{"compound": "La4RuAg2", "space_group": "C2/m", "system": "at p = 6 GPa", "method": "OFR2", "mean density of states in a window of roughly ±0.2 eV centred on E_F [states/eV per atom]": 0.792}